Simulation summary

r²SCAN gives an In atom (with a share of the trapped electrons; neighbours O at 2.15, 2.23, 2.31, 2.48, 2.56 and 2.58 Å; nearest metal In at 2.87 Å; 3.04 Å from the defect) at interstitial H (charge -1; as a hydroxyl; nearest metals In at 2.7 Å, In at 2.7 Å, Ga at 2.9 Å, In at 3.0 Å and In at 3.0 Å) in amorphous In-Ga oxide (In:Ga = 1:1) (remark: such values missed their lab check, which had only other elements; a learned potential made the glass; metals trap two of the electrons, and in HSE06 such forms are almost never as stable as charge +1) a quadrupole coupling constant C_Q of ¹¹⁵In of -319 MHz and an asymmetry parameter η of the electric field gradient tensor of 0.33.
LAK on r²SCAN geometries predicts that an In atom (bonded to 5 O at 2.07 to 2.29 Å) (the lower in coupling of 2 such) in a-InGaO (In:Ga = 3:1) (defect-free, melt-quenched sample 2) (remark: such values missed their lab check, which had only other elements; a learned potential made the glass) has a quadrupole coupling constant C_Q of ¹¹⁵In of -175 MHz.